tetragonal BaAl2Te4(1 0 0) surface (space group P4/nbm, no. 125), 8.4 Å thick film; r2SCAN+D3(BJ) (remark: doubtful: it includes the strain energy of another functional's geometry); surface energy γ: 0.31 J/m^2